{"formula": "cubic Ir2N", "sg": "Fm-3m", "xc": "MACE-MPA-0 (machine-learned potential)", "remark": "doubtful: the cell is unstable against strain in DFT", "shear modulus (Hill average) [GPa]": 90.73, "Young's modulus (Hill average) [GPa]": 250.2, "elastic constant C11 [GPa]": 730.8, "elastic constant C12 [GPa]": 151.7, "elastic constant C44 [GPa]": 30.42, "Poisson's ratio (Hill average)": 0.379}
{"formula": "monoclinic ScInAlN3", "sg": "C2/m", "xc": "PET-OMAD-S (machine-learned potential)", "shear modulus (Hill average) [GPa]": 120.0, "Young's modulus (Hill average) [GPa]": 299.4, "highest zone-centre vibration of the computed cell [cm⁻¹]": 659.9, "energy relative to the Imm2 order [meV/atom]": -10.99, "Poisson's ratio (Hill average)": 0.247, "longitudinal speed of sound in a polycrystal [km/s]": 7.785}
{"formula": "Sc2InN3", "sg": "P-3m1", "xc": "PW91", "shear modulus (Hill average) [GPa]": 113.4, "Young's modulus (Hill average) [GPa]": 282.0, "elastic constant C11 [GPa]": 370.6, "elastic constant C12 [GPa]": 100.9, "elastic constant C13 [GPa]": 87.15}
{"formula": "trigonal Cd3HgZn2Se6", "sg": "P3m1", "xc": "Stillinger-Weber (force field)", "shear modulus (Hill average) [GPa]": 27.76, "Young's modulus (Hill average) [GPa]": 71.75, "elastic constant C11 [GPa]": 103.8, "elastic constant C12 [GPa]": 41.42, "elastic constant C13 [GPa]": 34.39, "elastic constant C33 [GPa]": 92.57}